First-principles data

compound; symmetry; case; theory; remark; first (lowest) phonon-scattering resonance frequency, from phase shifts, whether sharp or broad [THz]
3C-SiC; F-43m; Re on Si's site, charge +1, 2 unpaired electrons; r2SCAN + T-matrix; "not checked against measurements; the defect's scattering is probably a little low; a charged defect's resonance can depend on the cell's size; leaves out scattering by the defect's spin or reorientation"; 3.8